formula, symmetry, case, theory, remark, result
sodium tantalum oxide NaTaO3, R-3, -, LDA, doubtful, hole eff. mass (directional harmonic avg.) 2.309 m₀
CuCNSe, R3m, -, GGA-PBEsol, -, hole eff. mass (directional harmonic avg.) 0.472 m₀; arithmetic mean of the Voigt and Reuss shear moduli 14.92 GPa; isotropic Young's modulus in the Voigt–Reuss–Hill (VRH) scheme 40.55 GPa; elastic constant C11 53.43 GPa; elastic constant C12 30.97 GPa
GaInB2N4, P2/m, -, GGA-PBEsol, -, hole eff. mass (directional harmonic avg.) 0.697 m₀; arithmetic mean of the Voigt and Reuss shear moduli 42.41 GPa; isotropic Young's modulus in the Voigt–Reuss–Hill (VRH) scheme 116.7 GPa; isotropic Poisson ratio (VRH) 0.376; polycrystalline longitudinal sound velocity 6.625 km s⁻¹
GeSi5, P3m1, -1% (0001) biaxial strain, GFN1-xTB (tight binding), -, hole eff. mass (directional harmonic avg.) 0.360 m₀; elastic strain energy 2.574 meV/atom; mean biaxial stress (tension positive) -1.871 GPa
KNaH2Te2, Pm, -, GGA-PBE, -, hole eff. mass (directional harmonic avg.) 0.644 m₀
La3YO6, Pm, -, r²SCAN, doubtful, hole eff. mass (directional harmonic avg.) 2.184 m₀
lanthanum lutetium oxide La3LuO6, R-3, -, WC, doubtful, hole eff. mass (directional harmonic avg.) 2.239 m₀
indium gallium aluminum nitride In4Ga3AlN8, Pm, -, LDA, -, hole eff. mass (directional harmonic avg.) 0.225 m₀
hafnium zirconium oxide HfZr3O8, Amm2, -1% (010) biaxial strain, GGA-PBE, doubtful, hole eff. mass (directional harmonic avg.) 1.536 m₀
Ti2Si3C5, R3m, +1.2% (0001) biaxial strain, rSCAN, doubtful, hole eff. mass (directional harmonic avg.) 2.154 m₀
barium mercury oxide Ba2HgO3, C2/c, -, revPBE+D3(BJ), doubtful, hole eff. mass (directional harmonic avg.) 2.200 m₀
AlB3N4, P-6m2, P = 4 GPa, rev-vdW-DF2, -, hole eff. mass (directional harmonic avg.) 1.259 m₀
indium aluminum oxide InAlO3, R32, "biaxially strained by +1.6% in the (11-20) plane, cell otherwise fixed", GGA-PBEsol, doubtful, hole eff. mass (directional harmonic avg.) 1.742 m₀
Pb3Si3N8, Pm, -, r²SCAN, doubtful, hole eff. mass (directional harmonic avg.) 1.784 m₀
Cd3Zn3S5Se, Cm, -, GGA-PBEsol, -, hole eff. mass (directional harmonic avg.) 0.327 m₀
scandium gallium magnesium oxide ScGaMgO4, R3m, -, GGA-PBE, doubtful, hole eff. mass (directional harmonic avg.) 1.500 m₀
Ga6P5As, Cm, -, optB88-vdW, -, hole eff. mass (directional harmonic avg.) 0.178 m₀
PbSiI6, C2, -, PBE+D3(BJ), -, hole eff. mass (directional harmonic avg.) 0.846 m₀
SnGe3S2Se2, Pm, uniaxial strain ∥ [010]: +1.2%, GGA-PBEsol, -, hole eff. mass (directional harmonic avg.) 0.445 m₀
tungsten oxide WO3, Cmcm, -, GGA-PBE, doubtful, hole eff. mass (directional harmonic avg.) 1.648 m₀
In2Si2O7, C2/m, on the lattice of Y2Si2O7, r²SCAN, doubtful, hole eff. mass (directional harmonic avg.) 4.319 m₀
barium titanium lead oxide Ba2TiPbO6, Amm2, +1.2% (100) biaxial strain, GGA-PBE, -, hole eff. mass (directional harmonic avg.) 1.269 m₀
RuOS, Pmn21, -, GGA-PBE, doubtful, hole eff. mass (directional harmonic avg.) 2.334 m₀
willemite-II Si3N4, -, uniaxial strain ∥ [111]: +0.75%, GGA-PBEsol, doubtful, hole eff. mass (directional harmonic avg.) 1.317 m₀